DFT results

Q: What does DFT-r2SCAN give for cupric molybdate-III?
A: The formation energy is -1.7 eV per atom.
Experiment gives it a formation enthalpy of -225 kcal/mol, or -1.63 eV/atom (298 K).

Task: estimate the r2SCAN+rVV10 result for KNaV2N4 (I-4).
Answer: total magnetic moment per atom 0.0 Bohr magnetons per atom

Q: What does HSEsol give for ClLi5Te2 (Imm2)?
A: The calculated Eg is 3.4 eV.

Q: What does DFT-r2SCAN give for the Ti-Mo-Al compound TiMo2Al (P42/mmc)?
A: The mean atomic volume is 15 Å³ per atom.